Zn4PdIr2 (I4/mmm, #139) by DFT-r2SCAN => unscreened plasma energy of free electrons 4.48 eV, least unscreened plasma energy over polarisations 3.58 eV, lowest plasmon 12.92 eV, plasmonic quality −ε1/ε2 at 633 nm 0.17, sunlight absorbed by an opaque piece 42 %, daylight through a 10 nm film 30 %
ZnMg6Ca2 (C2/m, #12) by DFT-r2SCAN => unscreened plasma energy of free electrons 4.59 eV, least unscreened plasma energy over polarisations 4.05 eV, lowest plasmon 10.25 eV, plasmonic quality −ε1/ε2 at 633 nm 1.7, sunlight absorbed by an opaque piece 21 %, daylight through a 10 nm film 34 %